Computed values

r2SCAN run on amorphous InGaZnO4 of low density (4.75 g/cm³), In atom (neighbours O at 2.06, 2.18, 2.25 and 2.32 Å; H at 1.72 Å; nearest metal Zn at 3.11 Å; 1.72 Å from the defect) at interstitial H (charge -1; as H on metal; nearest metals In at 1.7 Å, Zn at 3.2 Å, Ga at 3.4 Å, Ga at 3.7 Å and Zn at 3.8 Å) (remark: such values missed their lab check, which had only other elements; a learned potential made the glass; usually not the lowest form at this charge) finished: ¹¹⁵In quadrupole coupling C_Q (eQV_zz/h) = -473 MHz, EFG tensor asymmetry = 0.46